Calculated properties

| Formula | Symmetry | System | Method | Remark | Result |
|---|---|---|---|---|---|
| KC2N5H4O6 | P1 | - | rVV10 | - | calculated band gap 2.40 eV |
| Ti6Ni7 | R-3m | - | r2SCAN | - | energy of formation -0.37 eV/atom |
| (0 1 0)-oriented La2WN4 surface | Fddd | d_slab = 8.0 Å | PBEsol | - | electron affinity 3.37 eV |
| Ti2TaNbC4 | Pmmm | neutral C vacancy (next to 2 Ta and 4 Ti), 32-atom cell, from the pure elements | r2SCAN | - | defect formation energy 0.98 eV |
| (1 1 0)-oriented IrCuO4 surface | I4_1md | d_slab = 4.4 Å | LDA | - | work function 7.25 eV |
| (1 1 0)-oriented V5Mo3 surface | P4/mmm | d_slab = 4.3 Å | r2SCAN | - | density of states within about 0.2 eV of the Fermi level 1.487 states/eV per atom |
| YTi2Rh2 | I4/mmm | - | PBEsol | - | bulk modulus 137 GPa |
| (0 0 1)-oriented Nb2Ni7 surface | C2/m | d_slab = 11.7 Å | HSE06 | doubtful: it includes the strain energy of another functional's geometry | surface energy 2.44 J/m2 |
| Cs2MgI4 | I4/mmm | neutral Mg vacancy, 35-atom cell | DD-RSH-CAM | - | calculated widest gap near the Fermi level 4.010 eV; largest spin moment on one atom 0.662 μB |
| (0 0 1)-oriented monoclinic InNbO4 surface | - | d_slab = 10.3 Å | r2SCAN | - | electron affinity 3.85 eV |
| cubic double perovskite Sr2AlNbO6 | - | Hf on the Nb site (Hf_Nb), 1 of 4 replaced | PBEsol | - | lattice constant a 7.796 Å; mean distance from the doped site to its 6 nearest neighbours 2.045 Å; change in volume per atom 1.200 % |
| (0 1 0)-oriented Hf2ZrIrAu2Al3 surface | Amm2 | d_slab = 5.8 Å | WC | doubtful: it includes the strain energy of another functional's geometry | surface energy 2.16 J/m2 |
| TaRu2In | P4/mmm | Sn substituting for In, 1 in 8 | PBEsol | - | calculated gap between filled and empty levels 0.000 eV |
| ordered W0.75Mo0.25Si2 | Cmmm | - | PET-OMat-S (machine-learned potential) | - | energy of formation -0.37 eV/atom |
| ordered GaAs0.125Sb0.875 | Amm2 | neutral As-on-Sb antisite (As_Sb) (site 1 of 4), cell size N_atoms = 32 | r2SCANh | - | calculated widest gap near the Fermi level 0.630 eV; calculated gap between filled and empty levels 0.630 eV |
| BaLaPd2Sb2 | P-3m1 | (11-20) surface, 9.1 Å film | MS-PBEl | doubtful: it includes the strain energy of another functional's geometry | surface energy 0.78 J/m2 |